First-principles data

1. Cd1 Ir1 O6 Sr3 [#167]: DFT-LDA (remark: doubtful) density of states within about 0.4 eV of the Fermi energy 0.365 states/eV per atom, spin polarization near the Fermi level -26.66 %
2. Au1 Nb3 [#223], copper replacing gold (CuAu), 1/8 substitution: GGA-PBE density of states within about 0.4 eV of the Fermi energy 1.157 states/eV per atom
3. Si4GeC3 [P-43m], B substituting for Ge, 1 in 4: GGA-PBE (remark: doubtful) density of states within about 0.4 eV of the Fermi energy 0.174 states/eV per atom
4. ordered Si0.5Sn0.5 [#160], arsenic replacing tin (AsSn) (next to 4 Sn), 1/16 substitution: r²SCAN density of states within about 0.4 eV of the Fermi energy 0.141 states/eV per atom